First-principles data

Crystal; Space group; Functional; Remark; Energy relative to the composition-weighted average of Hf₂MoSi₂ and Zr₂MoSi₂ in their P4/mbm forms [meV atom⁻¹]
MoZrHfSi₂; Cmmm, #65; WC; doubtful: it includes the strain energy of another functional's geometry; 0.006